- tetragonal AuPtHf (I4mm, #107): DFT-r2SCAN unscreened free-electron (Drude) plasma energy 4.68 eV, lowest of the three principal unscreened plasma energies 4.14 eV, lowest volume plasmon energy Ep 11.68 eV, threshold photon energy ħω_ib for interband absorption 0.74 eV, solar energy absorption of an opaque layer 56 %, daylight transmission at 10 nm thickness 37 %